Calculated properties

Ta3Nb [P4/mmm] by r2SCAN -> elastic stiffness C11 272 GPa, elastic stiffness C12 154 GPa, elastic stiffness C13 160 GPa, elastic stiffness C33 269 GPa, elastic stiffness C44 60.2 GPa, elastic stiffness C66 55.7 GPa